| Compound | Space group | Functional | Result |
|---|---|---|---|
| MgAuIn | #216 | DFT (r2SCAN) | mean Bader charge on magnesium atoms 1.57 e; mean Bader charge on gold atoms -1.85 e; mean Bader charge on indium atoms 0.28 e |
| FrGaCr2O8 | #147 | r2SCAN+U | principal EFG component Vzz at the Cr site -0.041 ×10²¹ V/m²; (Vxx − Vyy)/Vzz at the Cr site 0.00; unsigned quadrupole coupling constant (QCC) of Cr 0.147 MHz; max. NQR freq. (Cr) 0.074 MHz |
| MgV2O4 | #1 | r2SCAN+U shifted to the HSE06 gap | calculated E_onset − Eg 0.41 eV; direct-transition absorption onset at α = 10 × 10⁴ cm⁻¹ 3.09 eV; direct absorption coefficient at 589 nm 0.00 per μm; ideal solar cell efficiency η (thickness L = 0.5 μm, direct absorption) 7.6 % |
| LaPdAl | #57 | DFT (r2SCAN) | formation energy from the elements -0.8 eV per atom |